DFT results

| compound | system | functional | remark | result |
|---|---|---|---|---|
| a-InGaZnO (In:Ga:Zn = 4:2:3) | O atom (bonded to 1 In, 1 Ga and 2 Zn at 1.85 to 2.28 Å), defect-free, quenched sample 5 | r2SCAN with semicore states | such values missed their lab check; a learned potential made the glass | quadrupole coupling C_Q of ¹⁷O 2.75 MHz |
| amorphous InGaZnO4 | O atom (bonded to 1 In, 1 Ga and 2 Zn; 3.98 Å from the defect) at an O vacancy holding one H (charge +1; as H on metal; the missing O was bonded to 1 In, 2 Ga and 1 Zn; nearest metals Zn at 2.0 Å, Ga at 2.2 Å, In at 2.3 Å, Zn at 3.3 Å and Ga at 3.4 Å) | r2SCAN | such values missed their lab check; a learned potential made the glass; includes a lasting rearrangement of the glass; the sign means little, as η is near 1 | quadrupole coupling C_Q of ¹⁷O 1.21 MHz; field-gradient asymmetry η 0.90 |
| a-InGaZnO (In:Ga:Zn = 2:1:1) | O atom (bonded to 2 In and 1 Ga at 1.84 to 2.12 Å), defect-free, quenched sample 7 | r2SCAN | such values missed their lab check; a learned potential made the glass | quadrupole coupling C_Q of ¹⁷O 5.30 MHz; field-gradient asymmetry η 0.53 |
| a-InGaZnO (In:Ga:Zn = 5:1:6) | O atom (bonded to 1 In, 1 Ga and 2 Zn; 3.50 Å from the defect) at an O vacancy (charge +2; the missing O was bonded to 1 In and 3 Zn; nearest metals Zn at 2.0 Å, In at 2.3 Å, Zn at 2.4 Å, Zn at 2.5 Å and In at 3.6 Å) | LAK on r2SCAN geometries | such values missed their lab check; a learned potential made the glass | quadrupole coupling C_Q of ¹⁷O -3.31 MHz |
| a-InGaZnO (In:Ga:Zn = 2:2:1) | O atom (bonded to 2 In and 1 Ga; to 3 In and 1 Ga without the defect; 3.77 Å from the defect) at interstitial H (charge -1; as a hydroxyl; nearest metals Ga at 2.4 Å, In at 2.4 Å, Zn at 2.5 Å, Zn at 2.7 Å and In at 3.1 Å) | LAK on r2SCAN geometries | such values missed their lab check; a learned potential made the glass; metals trap two of the electrons, and in HSE06 such forms are almost never as stable as charge +1; includes a lasting rearrangement of the glass | quadrupole coupling C_Q of ¹⁷O 4.58 MHz |
| amorphous gallium-zinc oxide (2:1 Ga:Zn) | O atom (bonded to 3 Ga; 3.24 Å from the defect) at an O vacancy (charge 0; the missing O was bonded to 2 Ga and 1 Zn; nearest metals Ga at 1.5 Å, Ga at 1.7 Å, Zn at 2.2 Å, Ga at 3.2 Å and Ga at 3.3 Å) | LAK on r2SCAN geometries | such values missed their lab check; a learned potential made the glass | quadrupole coupling C_Q of ¹⁷O 5.18 MHz |
| amorphous In-Ga-Zn oxide (In:Ga:Zn = 1:3:2) | O atom (bonded to 2 Ga and 1 Zn; 3.51 Å from the defect) at interstitial H (charge +1; as a hydroxyl; nearest metals Ga at 2.4 Å, Zn at 2.5 Å, Ga at 2.9 Å, In at 3.0 Å and In at 3.0 Å) | r2SCAN | such values missed their lab check; a learned potential made the glass | quadrupole coupling C_Q of ¹⁷O 5.40 MHz; field-gradient asymmetry η 0.35 |
| amorphous In2O3 | O atom (bonded to 3 In; 3.70 Å from the defect) at an O vacancy (charge 0; the missing O was bonded to 3 In; nearest metals In at 1.7 Å, In at 2.0 Å, In at 2.6 Å, In at 3.8 Å and In at 3.8 Å) | r2SCAN | such values missed their lab check; a learned potential made the glass; it may ionize in a larger cell | quadrupole coupling C_Q of ¹⁷O 5.02 MHz; field-gradient asymmetry η 0.35 |
| a-InGaZnO (In:Ga:Zn = 1:1:2) | O atom (bonded to 1 Ga and 2 Zn; 3.45 Å from the defect) at interstitial H (charge -1; as a hydroxyl; nearest metals Zn at 2.4 Å, Ga at 2.6 Å, Ga at 2.7 Å, Zn at 3.0 Å and Ga at 3.0 Å) | LAK on r2SCAN geometries | such values missed their lab check; a learned potential made the glass; metals trap two of the electrons, and in HSE06 such forms are almost never as stable as charge +1 | quadrupole coupling C_Q of ¹⁷O 5.49 MHz |
| a-InGaZnO (In:Ga:Zn = 3:1:2) | O atom (bonded to 1 In, 1 Ga and 1 Zn at 1.80 to 2.14 Å), defect-free, quenched sample 3 | r2SCAN | such values missed their lab check; a learned potential made the glass | quadrupole coupling C_Q of ¹⁷O 4.90 MHz; field-gradient asymmetry η 0.50 |
| amorphous indium-gallium oxide (1:1 In:Ga) | O atom (bonded to 1 In and 3 Ga; 2.50 Å from the defect) at an O vacancy holding one H (charge -1; as H on metal; the missing O was bonded to 1 In and 2 Ga; nearest metals Ga at 1.9 Å, Ga at 2.0 Å, In at 2.2 Å, In at 3.1 Å and Ga at 3.2 Å) | r2SCAN | such values missed their lab check; a learned potential made the glass; it may ionize in a larger cell; metals trap two of the electrons, and in HSE06 such forms are almost never as stable as charge +1 | quadrupole coupling C_Q of ¹⁷O 3.42 MHz; field-gradient asymmetry η 0.81 |
| amorphous gallium-zinc oxide (1:5 Ga:Zn) | O atom (bonded to 1 Ga and 3 Zn; 3.58 Å from the defect) at an O vacancy (charge 0; the missing O was bonded to 1 Ga and 2 Zn; nearest metals Ga at 1.6 Å, Zn at 1.6 Å, Zn at 1.7 Å, Zn at 3.2 Å and Ga at 3.3 Å) | HSE06 on r2SCAN geometries | such values missed their lab check; a learned potential made the glass | quadrupole coupling C_Q of ¹⁷O 4.14 MHz |
| a-InGaZnO (In:Ga:Zn = 1:2:1) | O atom (bonded to 1 In and 2 Ga; 2.69 Å from the defect) at an O vacancy (charge 0; the missing O was bonded to 1 In, 2 Ga and 1 Zn; nearest metals Ga at 1.6 Å, In at 1.6 Å, Zn at 1.9 Å, Ga at 3.2 Å and Ga at 3.2 Å) | LAK on r2SCAN geometries | such values missed their lab check; a learned potential made the glass; includes a lasting rearrangement of the glass | quadrupole coupling C_Q of ¹⁷O 4.98 MHz |
| amorphous indium-gallium oxide (3:1 In:Ga) | O atom (bonded to 4 In; to 3 In without the defect; 3.21 Å from the defect) at an O vacancy holding one H (charge +1; as H on metal; the missing O was bonded to 3 In and 1 Ga; nearest metals In at 2.1 Å, In at 2.4 Å, In at 2.5 Å, Ga at 3.2 Å and Ga at 3.4 Å) | r2SCAN | such values missed their lab check; a learned potential made the glass; includes a lasting rearrangement of the glass | quadrupole coupling C_Q of ¹⁷O -2.96 MHz; field-gradient asymmetry η 0.68 |
| a-InGaZnO (In:Ga:Zn = 2:1:2) | O atom (bonded to 2 In and 1 Zn; 2.94 Å from the defect) at interstitial H (charge -1; as H on metal; nearest metals Zn at 1.7 Å, In at 1.8 Å, In at 2.4 Å, In at 3.1 Å and Zn at 3.6 Å) | LAK on r2SCAN geometries | such values missed their lab check; a learned potential made the glass; usually not the lowest form at this charge | quadrupole coupling C_Q of ¹⁷O 4.94 MHz |
| amorphous In-Zn oxide (In:Zn = 1:2) | O atom (bonded to 2 In and 2 Zn; to 2 In and 1 Zn without the defect; 3.24 Å from the defect) at interstitial H (charge -1; as a hydroxyl; nearest metals In at 2.6 Å, Zn at 2.7 Å, In at 2.8 Å, Zn at 2.8 Å and Zn at 2.9 Å) | LAK on r2SCAN geometries | such values missed their lab check; a learned potential made the glass; metals trap two of the electrons, and in HSE06 such forms are almost never as stable as charge +1; includes a lasting rearrangement of the glass | quadrupole coupling C_Q of ¹⁷O 4.02 MHz |
| amorphous indium-zinc oxide (1:1 In:Zn) | O atom (bonded to 3 In and 1 Zn at 1.98 to 2.38 Å), defect-free, quenched sample 2 | LAK on r2SCAN geometries | such values missed their lab check; a learned potential made the glass | quadrupole coupling C_Q of ¹⁷O 2.74 MHz |
| a-InGaZnO (In:Ga:Zn = 2:3:1) | O atom (bonded to 1 In, 2 Ga and 1 Zn; 3.48 Å from the defect) at an O vacancy holding two H (charge 0; as two H on metals; the missing O was bonded to 2 In, 1 Ga and 1 Zn; nearest metals In at 1.8 Å, Ga at 2.1 Å, Zn at 2.4 Å, In at 2.4 Å and In at 3.4 Å) | r2SCAN | such values missed their lab check; a learned potential made the glass | quadrupole coupling C_Q of ¹⁷O 4.19 MHz; field-gradient asymmetry η 0.69 |
| a-InGaZnO (In:Ga:Zn = 5:1:3) | O atom (bonded to 1 Ga and 2 Zn at 1.82 to 2.00 Å), defect-free, quenched sample 4 | HSE06 on r2SCAN geometries | such values missed their lab check; a learned potential made the glass | quadrupole coupling C_Q of ¹⁷O 4.62 MHz |
| amorphous gallium-zinc oxide (1:1 Ga:Zn) | O atom (bonded to 2 Ga and 1 Zn at 1.82 to 1.93 Å), defect-free, quenched sample 1 | HSE06 on r2SCAN geometries | such values missed their lab check; a learned potential made the glass | quadrupole coupling C_Q of ¹⁷O 5.61 MHz |
| a-InGaZnO (In:Ga:Zn = 4:1:1) | O atom (bonded to 2 In and 1 Ga; to 3 In and 1 Ga without the defect; 3.64 Å from the defect) at interstitial H (charge -1; as a hydroxyl; nearest metals In at 2.3 Å, Zn at 2.4 Å, In at 2.5 Å, Zn at 2.5 Å and In at 2.7 Å) | r2SCAN | such values missed their lab check; a learned potential made the glass; it may ionize in a larger cell; metals trap two of the electrons, and in HSE06 such forms are almost never as stable as charge +1 | quadrupole coupling C_Q of ¹⁷O 4.81 MHz; field-gradient asymmetry η 0.76 |
| amorphous Ga2O3 | O atom (bonded to 3 Ga; 2.65 Å from the defect) (the 3rd highest in coupling of 3 such) at an O vacancy holding two H (charge +2; as one H on metal and a hydroxyl; the missing O was bonded to 3 Ga; nearest metals Ga at 1.8 Å, Ga at 1.9 Å, Ga at 2.4 Å, Ga at 3.1 Å and Ga at 3.5 Å) | LAK on r2SCAN geometries | such values missed their lab check; a learned potential made the glass | quadrupole coupling C_Q of ¹⁷O 3.49 MHz |
| a-InGaZnO (In:Ga:Zn = 1:3:6) | O atom (of a hydroxyl; neighbours Ga at 1.90 Å (which has 4 O), Zn at 2.08 Å (4 O), Zn at 2.18 Å (4 O); H at 1.005 Å; 1.01 Å from the defect) at interstitial H (charge -1; as a hydroxyl; nearest metals Ga at 2.3 Å, Zn at 2.4 Å, Zn at 2.7 Å, Zn at 2.8 Å and In at 3.0 Å) | LAK on r2SCAN geometries | such values missed their lab check; a learned potential made the glass; metals trap two of the electrons, and in HSE06 such forms are almost never as stable as charge +1 | quadrupole coupling C_Q of ¹⁷O -4.18 MHz; field-gradient asymmetry η 0.65 |
| a-InGaZnO (In:Ga:Zn = 3:1:1) | O atom (neighbours Ga at 1.82 Å (which has 5 O), In at 2.04 Å (5 O), In at 2.12 Å (6 O); 2.85 Å from the defect) at interstitial H (charge -1; as H on metal; nearest metals In at 2.0 Å, In at 2.0 Å, In at 2.8 Å, In at 2.9 Å and In at 3.0 Å) | LAK on r2SCAN geometries | such values missed their lab check; a learned potential made the glass; usually not the lowest form at this charge; includes a lasting rearrangement of the glass; the sign means little, as η is near 1 | quadrupole coupling C_Q of ¹⁷O 4.25 MHz; field-gradient asymmetry η 0.96 |
| amorphous In-Zn oxide (In:Zn = 2:1) | O atom (bonded to 4 In and 1 Zn at 1.94 to 2.56 Å), defect-free, quenched sample 1 | HSE06 on r2SCAN geometries | such values missed their lab check; a learned potential made the glass | quadrupole coupling C_Q of ¹⁷O 2.08 MHz |
| amorphous In-Ga-Zn oxide (In:Ga:Zn = 1:1:4) | O atom (bonded to 2 Ga and 2 Zn; 3.09 Å from the defect) at interstitial H (charge -1; as a hydroxyl; nearest metals Zn at 2.4 Å, Zn at 2.5 Å, Ga at 2.5 Å, Ga at 2.8 Å and In at 3.2 Å) | LAK on r2SCAN geometries | such values missed their lab check; a learned potential made the glass; it may ionize in a larger cell; metals trap two of the electrons, and in HSE06 such forms are almost never as stable as charge +1; includes a lasting rearrangement of the glass | quadrupole coupling C_Q of ¹⁷O 4.44 MHz |
| amorphous indium-gallium oxide (1:2 In:Ga) | O atom (bonded to 1 In and 2 Ga at 1.82 to 2.12 Å), defect-free, quenched sample 1 | HSE06 on r2SCAN geometries | such values missed their lab check; a learned potential made the glass | quadrupole coupling C_Q of ¹⁷O 5.30 MHz |
| amorphous In-Zn oxide (In:Zn = 1:5) | O atom (bonded to 1 In and 3 Zn; 3.42 Å from the defect) at interstitial H (charge +1; as a hydroxyl; nearest metals Zn at 2.4 Å, Zn at 2.4 Å, Zn at 2.6 Å, Zn at 2.7 Å and Zn at 2.7 Å) | LAK on r2SCAN geometries | such values missed their lab check; a learned potential made the glass | quadrupole coupling C_Q of ¹⁷O -1.42 MHz |
| amorphous Ga-Zn oxide (Ga:Zn = 5:1) | O atom (bonded to 3 Ga at 1.79 to 1.91 Å), defect-free, quenched sample 2 | HSE06 on r2SCAN geometries | such values missed their lab check; a learned potential made the glass | quadrupole coupling C_Q of ¹⁷O 5.34 MHz |
| a-InGaZnO (In:Ga:Zn = 1:4:1) | O atom (bonded to 1 In and 2 Ga; 3.22 Å from the defect) at interstitial H (charge -1; as H on metal; nearest metals Ga at 1.6 Å, Ga at 2.9 Å, Ga at 3.1 Å, In at 3.2 Å and In at 3.2 Å) | HSE06 on r2SCAN geometries | such values missed their lab check; a learned potential made the glass; usually not the lowest form at this charge; includes a lasting rearrangement of the glass | quadrupole coupling C_Q of ¹⁷O 5.76 MHz |